DFT results

Zr$_3$Co$_2$RhGa$_3$ [P$\bar{6}$2m] was studied in r²SCAN + spin-orbit coupling, where its magnetic anisotropy energy density equals 0.19 MJ/m³ and its magnetic anisotropy energy (MAE) equals 0.086 meV per magnetic atom.

Within r²SCAN+rVV10, the 197Au Mössbauer effect in Y4AuTe2Se [P2/m] is found to have an Au Mössbauer ΔE$_Q$ of 3.21 mm/s, a V$_{zz}$(Au) of 26.7 ×10²¹ V/m² and an asymmetry parameter of the electric field gradient at Au of 0.93.

body-centered cubic Na was studied in vdW-DF-cx, where its second-order elastic constant C$_{33}$ equals 7.9 GPa.

Within r²SCAN, Sr8Au2Sn [C2/m] is found to have a V$_{zz}$(Au) of -10.3 ×10²¹ V/m², an asymmetry parameter of the electric field gradient at Au of 0.44, a magnitude of e²qQ/h at the Au site of 136 MHz and a highest Au NQR frequency of 70.1 MHz.

Within r²SCAN with HSE06 band edges, an Al self-interstitial in Mg$_3$Al$_{14}$O$_{24}$ [Cm] (remark: further charges may be stable) is found to have a transition level ε(+3/+1) measured from the VBM of 5.55 eV and a transition level ε(+3/+1) measured down from the CBM of 0.88 eV.

Within r²SCAN+rVV10 with HSE06 band edges, a Hg self-interstitial in MgHg$_2$S$_3$ [Imm2] (remark: further charges may be stable) is found to have a transition level ε(+1/0) measured from the VBM of 1.53 eV.

Within r²SCAN+rVV10 with HSE06 band edges, Sn on Bi's site in Bi(HSeO3)(SeO3) [Cc] (in the growth that favours it most) is found to have a formation energy (charge +1, Fermi level at VBM) of -1.00 eV.

The 197Au Mössbauer spectrum of C24H16Au2N8Pt [P-1] was studied in r²SCAN+rVV10, where its Au Mössbauer ΔE$_Q$ equals -9.58 mm/s, its V$_{zz}$(Au) equals -90.2 ×10²¹ V/m² and its asymmetry parameter of the electric field gradient at Au equals 0.09.